{"compound": "Bi2CoHfO6", "space_group": "Pc", "method": "r2SCAN+U", "maximum local magnetic moment [Bohr magnetons]": 2.64, "Js [T]": 0.00, "ferromagnetic stabilization energy relative to the lowest competing magnetic order [meV per magnetic atom]": -0.6}
{"compound": "TiRbBr₃", "space_group": "P6₃/mmc, No. 194", "method": "r2SCAN+rVV10", "maximum local magnetic moment [Bohr magnetons]": 1.44, "Js [T]": 0.00}
{"compound": "MnOF", "space_group": "Pnma, No. 62", "method": "DFT-PBE", "maximum local magnetic moment [Bohr magnetons]": 2.97, "Js [T]": 0.00, "ferromagnetic stabilization energy relative to the lowest competing magnetic order [meV per magnetic atom]": -81}
{"compound": "LaCoGe", "space_group": "P4/nmm", "method": "DFT (r2SCAN)", "maximum local magnetic moment [Bohr magnetons]": 1.48, "Js [T]": 0.00, "unsigned degree of spin polarisation at EF [%]": 0.0}
{"compound": "IrAgF₆", "space_group": "P4₂/mcm, No. 132", "method": "DFT-PBE", "maximum local magnetic moment [Bohr magnetons]": 0.85, "Js [T]": 0.19, "unsigned degree of spin polarisation at EF [%]": 100, "ferromagnetic stabilization energy relative to the lowest competing magnetic order [meV per magnetic atom]": 10}
{"compound": "U₂As", "space_group": "Pnma, No. 62", "method": "DFT (r2SCAN)", "maximum local magnetic moment [Bohr magnetons]": 1.70, "Js [T]": 0.00, "unsigned degree of spin polarisation at EF [%]": 0.0, "ferromagnetic stabilization energy relative to the lowest competing magnetic order [meV per magnetic atom]": -13}
{"compound": "Fe₃NaGe₂O₈", "space_group": "Pmna, No. 53", "method": "r2SCAN+U", "maximum local magnetic moment [Bohr magnetons]": 4.02, "Js [T]": 0.00, "ferromagnetic stabilization energy relative to the lowest competing magnetic order [meV per magnetic atom]": -5}
{"compound": "MnPtIn", "space_group": "P63/mmc", "method": "DFT (r2SCAN)", "maximum local magnetic moment [Bohr magnetons]": 4.17, "Js [T]": 0.94, "unsigned degree of spin polarisation at EF [%]": 4, "ferromagnetic stabilization energy relative to the lowest competing magnetic order [meV per magnetic atom]": 35}
{"compound": "CrOF", "space_group": "Pca2₁, No. 29", "method": "r2SCAN+U", "maximum local magnetic moment [Bohr magnetons]": 2.33, "Js [T]": 0.00, "ferromagnetic stabilization energy relative to the lowest competing magnetic order [meV per magnetic atom]": -4}
{"compound": "CuRhTi₃", "space_group": "I4mm, No. 107", "method": "DFT (r2SCAN)", "maximum local magnetic moment [Bohr magnetons]": 0.60, "Js [T]": 0.00, "unsigned degree of spin polarisation at EF [%]": 0.0, "ferromagnetic stabilization energy relative to the lowest competing magnetic order [meV per magnetic atom]": -3}
{"compound": "RuFe₂Sr₃O₈", "space_group": "P4/mmm, No. 123", "method": "DFT (r2SCAN)", "maximum local magnetic moment [Bohr magnetons]": 3.54, "Js [T]": 0.00, "unsigned degree of spin polarisation at EF [%]": 0.0, "ferromagnetic stabilization energy relative to the lowest competing magnetic order [meV per magnetic atom]": -65.6}
{"compound": "Cr₂YLuO₈", "space_group": "I4̄m2, No. 119", "method": "r2SCAN+U", "remark": "the magnetic order is undecided", "maximum local magnetic moment [Bohr magnetons]": 0.87, "Js [T]": 0.15, "ferromagnetic stabilization energy relative to the lowest competing magnetic order [meV per magnetic atom]": 5}